## hydroxylated monoclinic HfO2(-111), with 2.3 terminal OH, 2.3 bridging OH and 2.3 H2O per nm², C atom (bonded to 3 H and C) of intact adsorbed EtSH, coverage 0.76 per nm²
PBEsol ΔSCF on r2SCAN+rVV10 geometries results
remark: its lab check passed, but had no case like this
C 1s BE (vs. E_vac of the adsorbate-free surface, one-point calibration to experiment): 290.06 eV